DFT results

## Mg₂Ni₃W (P4/mmm)
r2SCAN meta-GGA results
remark: without LO-TO splitting
highest phonon wavenumber at q = 0 (without LO–TO splitting): 293 1/cm

## AlAuZr (P6̄m2)
r2SCAN meta-GGA results
remark: doubtful: the cell's symmetry or starting geometry may have kept it from a lower structure
density of states within about 0.4 eV of the Fermi energy: 0.552 states/eV per atom

## AlCoSi (P2₁/m)
MS-B86bl results
density of states within about 0.2 eV of the Fermi energy: 0.462 states/eV per atom

## Al₂B₆N₅P₃ (P3m1)
GFN1-xTB (tight binding) results
Voigt–Reuss–Hill shear modulus: 103.0 GPa
E_Hill: 261.7 GPa
elastic modulus C11: 322.4 GPa
elastic modulus C12: 132.2 GPa
elastic modulus C13: 91.88 GPa
elastic modulus C33: 437.5 GPa

## Br₆Cu₂Sn (R3̄), pressure: 4 GPa
r2SCAN+D3(BJ) results
mean atomic volume: 23.6 Å^3/atom

## Cr₃MoW₂ (Amm2)
r2SCAN+rVV10 results
mean atomic volume: 13.6 Å^3/atom

## GaSeZr (P4/nmm)
r2SCAN meta-GGA results
remark: without LO-TO splitting
highest phonon wavenumber at q = 0 (without LO–TO splitting): 225 1/cm

## GdGe₂MgPt (I4̄m2)
MS-PBEl results
formation energy from the elements: -0.80 eV atom⁻¹

## ordered GaSi₀.₂₅Ge₀.₇₅P (Cm)
r2SCAN meta-GGA results
mean atomic volume: 20.9 Å^3/atom

## BaS₃Si (C2/m)
SevenNet-0+D3(BJ) (machine-learned potential) results
lowest q = 0 optical phonon frequency ν_opt (minus sign if imaginary): 49.80 1/cm

## CaCd₃La₂ (P4/mmm)
GGA-PBEsol results
density of states within about 0.2 eV of the Fermi energy: 0.936 states/eV per atom

## chalcopyrite AlCuSe₂, +1% isotropic strain within the (100) plane
GGA-PBEsol results
remark: without LO-TO splitting
highest phonon wavenumber at q = 0 (without LO–TO splitting): 358 1/cm